First-principles data

Task: estimate the B2GP-PLYP-D3(BJ)//ωB97X-D3(BJ) result for gaseous NiOI (name: iodooxonickel) (remark: the doublet is spin-contaminated, so the true gap may differ much).
Answer: electronic energy of the doublet relative to the quartet 0.14 eV

Q: What does ωB97M-V//ωB97X-D3(BJ) give for gaseous MoHF3⁻ (quartet, anion of: trifluorohydridomolybdenum)?
A: The electronic energy of the doublet relative to the quartet is 0.24 eV.